the monoclinic Tl$_2$ZrBr$_6$(110) surface in C2/m (11.9 Å film) was studied in optB88-vdW (remark: doubtful: the cells may differ in a second way, such as a distortion that only some of them made, so their differences needn't come from the stated change), where its electron affinity equals 4.35 eV.
monoclinic HfTiMoSi$_6$ in P2 was studied in BEEF-vdW, where its density of states within about 0.4 eV of the Fermi level equals 0.294 states/eV per atom.